First-principles data

- 2×2 Ga adatom structure of clean GaN(0001), reaction GaCl3(g) → GaCl2* + Cl* (dissociative adsorption; GaCl2 goes to the Ga adatom and Cl to the Ga rest atom) at an adatom and the nearest rest atom (bare Ga and bare Ga), 1.05 nm² simulation cell: r2SCAN+rVV10 interatomic distance of the newly created Ga-Ga bond in the reaction product 3.00 angstrom, Cl-Ga bond length of the newly formed bond in the product 2.32 angstrom